Simulation summary

With ωB97M-V//r2SCAN+rVV10, we obtain for the reaction C5HF6O2* + H2 → Hhfac + H* at a full inhibitor layer of hexafluoroacetylacetone (enol) (bound by Hhfac + OH* → C5HO2F6* + H2O; 0.7 per nm²) on methylated amorphous SiO$_2$ with 2.8 × 10¹⁴ Si-CH$_3$/cm² and 1.4 × 10¹⁴ OH/cm² (SiOCH model) (1.45 nm² of surface per supercell) (remark: r2SCAN+rVV10 missed its lab check on layers' densities and losses; one patch of a glass that a learned potential made; the slab may have a lower form) an activation energy from the adsorbed state of 1.93 eV, an E$_{TS}$ − E(separated reactants) of 1.87 eV, a ΔE$_r$ for forming the adsorbed products from the non-interacting reactants of 0.44 eV, a net reaction energy with reactants and products at infinite separation of 1.08 eV and a reaction energy for desorption of the gaseous product of 0.64 eV.
With r2SCAN+rVV10, we obtain for the reaction SnCl3* → SnCl2* + Cl* (decomposition of an adsorbed fragment; the group's Cl moves to a surface Si atom that is three or more bonds from its site, and its Sn atom bonds to a surface Si atom that is three or more bonds from its site) at the two atoms of one dimer (Si-SnCl3 and Si-Cl) on Si(001)-(2×1), bare except at the reaction site (slab model with a 2.36 nm² lateral cell) (remark: this method missed its lab check on barriers; a higher saddle may lie on the way; the saddle covers only a later part of the step; the surface rearranged as it relaxed) a ΔE‡ (from the start of the path) of 0.10 eV, a reverse activation energy of 0.01 eV and an effective energy barrier (largest climb from any state to any later state on the path) of 0.10 eV.
Calculations on the reaction N (adatom) + As (top layer) → N (top layer) + As (adatom) (an adatom's exchange into the top layer) on clean InAs(110) (1.57 nm² cell) with HSE06-D3(BJ)//r2SCAN+rVV10 (remark: not checked against measurements) yield an activation energy referenced to an intermediate of 1.14 eV and a reverse activation energy from an intermediate of 1.18 eV.
With r2SCAN+rVV10, we obtain for the etch step *Re + *Cl → ReCl(g) (the Re is an adatom, and takes Cl from the terrace) on Re(0001) whose terrace holds 1.0 Cl atoms per nm² (periodic surface cell, 1.05 nm² in area) (remark: not checked against measurements) an activation energy E$_a$ of 0.65 eV and a barrier for the reverse step, starting from the adsorbed products of 0.86 eV.